Formula, Space group, Functional, Result
Ti3Co4In, R-3m, r2SCAN, Ti 3d orbital occupancy per atom 2.9; normalized first moment of the occupied Ti 3d projected density of states about E_F -2.24 eV; Co 3d orbital occupancy per atom 7.8; normalized first moment of the occupied Co 3d projected density of states about E_F -2.26 eV; In 5s orbital occupancy per atom 1.2; normalized first moment of the occupied In 5s projected density of states about E_F -6.81 eV
Rb3Nd2TbS6, "C2/m, no. 12", r2SCAN+rVV10, formation enthalpy -2.1 eV atom⁻¹
AlCrGeO6, P42nm, HSE06, calculated E_g (direct) 1.01 eV
CsMgTiF6, "Imma, no. 74", r2SCAN+U, formation enthalpy -3.7 eV atom⁻¹
MgAsSe3, R-3, r2SCAN, non-SOC r2SCAN band gap 1.77 eV
Ca2LaCu2, "P4/mbm, no. 127", r2SCAN, NN Cu–Cu separation 2.43 Å; minimum La–Cu interatomic distance 3.05 Å; minimum Ca–Cu interatomic distance 3.15 Å
AuTi2S4, "Fd-3m, no. 227", r2SCAN, absolute local spin moment on Ti including SOC 0.35 Bohr magnetons; total m_s (with SOC) 0.80 μB per formula unit
Ca2Rh2InSn3, "Cm, no. 8", r2SCAN, ε_2 at 0.5 eV excluding the intraband (Drude) term 51; ε_2 at 0.75 eV excluding the intraband (Drude) term 34; ε_2 at 1 eV excluding the intraband (Drude) term 24; ε_2 at 1.25 eV excluding the intraband (Drude) term 19; ε_2 at 1.5 eV excluding the intraband (Drude) term 16; ε_2 at 2 eV excluding the intraband (Drude) term 13